* ZrTa2C3 (I4/mmm), (001) surface, 6.8 Å film: r²SCAN+rVV10 (remark: doubtful: it includes the strain energy of another functional's geometry) surface energy σ 2.06 J/m2
* Tl3ClBr2(100) slab (Immm), 11.5 Å thick film: r²SCAN+rVV10 surface energy σ 0.27 J/m2
* Y5PtS4(100) slab (I4/mmm), 5.9 Å thick film: vdW-DF-cx (remark: doubtful: it includes the strain energy of another functional's geometry) surface energy σ 1.47 J/m2
* HfZr3NbN5(010) slab (Imm2), 9.0 Å thick film: LDA (remark: doubtful: it includes the strain energy of another functional's geometry) surface energy σ 1.83 J/m2